When an O atom (in C5MoO5; bonded to C; accepting an H bond from O; one of 4 alike) of the adsorbed product of the step Mo(CO)6 → Mo(CO)5* + CO on (101) surface of α-cristobalite SiO₂ with a single-silanol density of 4.9 nm⁻² (adsorbate coverage of 0.61 per nm²) is calculated with r2SCAN on r2SCAN+rVV10 geometries (remark: the product may have lower forms), the ground-state q_Bader(O) is -1.18 e, the q_Bader(O) with the core hole (hole charge included) is -0.71 e, the increase in the adsorbate's Bader electron population with the core hole (an overestimate of the charge transfer) is 0.07 and the spread of initial-state O 1s binding-energy shifts over like sites (maximum minus minimum) is 0.11 eV.